Calculated properties

| Formula | Symmetry | Theory | Result |
|---|---|---|---|
| tetragonal NbRuRhAl | #99 | PET-OMat-S (machine-learned potential) | volume 14.9 Å³/atom |
| AlScIn2N4 | R3m | vdW-DF-cx | hole mass (harmonic mean over directions) 0.704 m_e |
| trigonal TiWC | #156 | GGA-PBEsol | volume 12.3 Å³/atom |
| Heusler TiRu2Al | - | r²SCAN | formation energy -0.84 eV/atom |